When Pb8S2Te5Se in P2/m is calculated with GGA-PBEsol (remark: doubtful: the gap is so narrow that the bands may be inverted), the hole mass (harmonic mean over directions) is 0.097 m_e.

We ran GGA-PBEsol on FrCrSe$_2$ in R$\bar{3}$m and found that its hole mass (harmonic mean over directions) is 0.959 m_e, its shear modulus (Hill average) is 28.79 GPa, its Young's modulus (Hill average) is 72.10 GPa, its elastic constant C11 is 90.01 GPa, its elastic constant C12 is 25.16 GPa and its elastic constant C13 is 28.64 GPa.

When Mg$_2$PbSe$_2$Te in Cmc2$_1$ is calculated with DFT-LDA, the hole mass (harmonic mean over directions) is 0.964 m_e.

We ran r2SCAN meta-GGA on rutile-type SiO$_2$ and found that its hole mass (harmonic mean over directions) is 1.242 m_e.

We ran GLLB-SC on As$_2$S$_2$Se in P2$_1$/c (remark: doubtful) and found that its hole mass (harmonic mean over directions) is 0.920 m_e.

We ran MS-B86bl on Li6TaNbO8 in P-1 and found that its hole mass (harmonic mean over directions) is 1.307 m_e.

When NaYTl$_2$Cl$_6$ in R$\bar{3}$ is calculated with SOGGA, the hole mass (harmonic mean over directions) is 3.504 m_e.

When RaSb$_2$O$_6$ in P$\bar{3}$1m is calculated with rMS-RPBEl (remark: doubtful), the hole mass (harmonic mean over directions) is 1.841 m_e.

We ran r2SCAN+D3(BJ) on a sheet of TeS2 in C2 (4 layers) and found that its hole mass (harmonic mean over directions) is 0.516 m_e.

When K$_2$LiScCl$_6$ in I4/m is calculated with MS0 (remark: doubtful), the hole mass (harmonic mean over directions) is 2.008 m_e.

We ran r2SCAN meta-GGA on SnPb2P2Se6 in P3 and found that its hole mass (harmonic mean over directions) is 0.286 m_e, its shear modulus (Hill average) is 11.47 GPa, its Young's modulus (Hill average) is 30.90 GPa, its energy of mixing from Sn3P2Se6 and Pb3P2Se6 in the P-3 structure is 3.678 meV/atom, its Poisson's ratio (Hill average) is 0.347 and its longitudinal speed of sound in a polycrystal is 2.944 km/s.

When Be$_2$Zn$_5$Hg$_3$Te$_{10}$ in Pm is calculated with r2SCAN meta-GGA, the hole mass (harmonic mean over directions) is 0.213 m_e, the median energy of the optical transitions is 4.438 eV and the energy of mixing from BeZn4Te5 and BeHg4Te5 in the R3m structure is 6.548 meV/atom.